crystal & space group & system & method & remark & result \\
\hline
ordered Si₀.₅Ge₀.₅O₂ & P1 & - & DFT (r2SCAN) & - & maximum zone-centre phonon frequency ω_max of the modelled cell 1117 cm-1; SiO₂–GeO₂ mixing energy (C2/c endmembers as reference) 11.73 meV atom⁻¹ \\
Mn₃B₄ & Immm & - & hybrid DFT (HSE06) & doubtful & maximum zone-centre phonon frequency ω_max of the modelled cell 895.5 cm-1 \\
Pt3S4TeSe & Cm & - & rev-vdW-DF2 & - & maximum zone-centre phonon frequency ω_max of the modelled cell 325.1 cm-1; Pt₃S₄Te₂–Pt₃S₄Se₂ mixing energy (C2/m endmembers as reference) 1.923 meV atom⁻¹ \\
ordered Sc₂Te₂.₅S₀.₅ & P1̄ & - & DFT (r2SCAN) & - & maximum zone-centre phonon frequency ω_max of the modelled cell 277.1 cm-1; Sc₂S₃–Sc₂Te₃ mixing energy (C2/c endmembers as reference) 34.6 meV atom⁻¹ \\
ordered BaSe₀.₅S₀.₅ & P4/mmm & - & DFT (r2SCAN) & - & maximum zone-centre phonon frequency ω_max of the modelled cell 177.9 cm-1 \\
ReSn4 & Fmmm & on the lattice of MnSn4 & PET-OMat-S (machine-learned potential) & - & maximum zone-centre phonon frequency ω_max of the modelled cell 190.1 cm-1 \\
Sc4HfTiIn6 & I4/mmm & - & DFT-PBEsol & doubtful: the cells may be in different spin or electronic states, so their differences needn't come from the stated change & maximum zone-centre phonon frequency ω_max of the modelled cell 250.0 cm-1; Sc₂HfIn₃–Sc₂TiIn₃ mixing energy (P4/mmm endmembers as reference) -0.166 meV atom⁻¹ \\
CrPd₄Au & Pmmm & - & PET-OMat-S (machine-learned potential) & - & maximum zone-centre phonon frequency ω_max of the modelled cell 207.5 cm-1 \\
Y2S2Se & R-3m & - & rVV10 & - & maximum zone-centre phonon frequency ω_max of the modelled cell 290.0 cm-1 \\
TiAg₂Au & Fmmm & - & HSE03 & doubtful & maximum zone-centre phonon frequency ω_max of the modelled cell 207.3 cm-1 \\
Ba₂SbAsO₆ & Fm3̄m & - & DFT (r2SCAN) & doubtful: two programs disagree under PBEsol & maximum zone-centre phonon frequency ω_max of the modelled cell 575.4 cm-1 \\
Al4TiO8 & C2/m & - & hybrid DFT (HSE06) & - & maximum zone-centre phonon frequency ω_max of the modelled cell 904.7 cm-1 \\
MgZnHgCl₆ & Cm & - & r²SCAN+D3(BJ) & - & maximum zone-centre phonon frequency ω_max of the modelled cell 316.2 cm-1; MgHg₂Cl₆–MgZn₂Cl₆ mixing energy (C2/m endmembers as reference) 7.905 meV atom⁻¹ \\
In₄As₂NP & Cm & - & DFT (r2SCAN) & - & maximum zone-centre phonon frequency ω_max of the modelled cell 457.4 cm-1; In₄N₃P–In₄As₃P mixing energy (Cm endmembers as reference) 91.35 meV atom⁻¹ \\
Cd₃ZnHgSe₄Te & Cm & - & DFT-PBEsol & - & maximum zone-centre phonon frequency ω_max of the modelled cell 209.3 cm-1; Cd₃Hg₂Se₄Te–Cd₃Zn₂Se₄Te mixing energy (Cm endmembers as reference) 4.689 meV atom⁻¹ \\
PtMg₂ & Fm3̄m & - & DFT (r2SCAN) & - & maximum zone-centre phonon frequency ω_max of the modelled cell 307.9 cm-1 \\
ordered Ga₀.₅Al₀.₅P & I4̄2d & - & DFT (r2SCAN) & - & maximum zone-centre phonon frequency ω_max of the modelled cell 445.1 cm-1 \\
BaSrZr₂O₆ & R3 & - & r²SCAN+D3(BJ) & - & maximum zone-centre phonon frequency ω_max of the modelled cell 667.3 cm-1; SrZrO₃–BaZrO₃ mixing energy (R3̄ endmembers as reference) 0.296 meV atom⁻¹ \\
Cu₂SiS₂Te & Imm2 & - & DFT-PBEsol & - & maximum zone-centre phonon frequency ω_max of the modelled cell 514.7 cm-1 \\
Ca₂Zn & I4/mcm & - & PET-OMat-S (machine-learned potential) & doubtful: it relaxed to a cell whose proportions differ from the given one's by over 8% & maximum zone-centre phonon frequency ω_max of the modelled cell 194.0 cm-1 \\